[DFT-PBEsol] Co4NiPd (#187): volume = 11.3 Å³/atom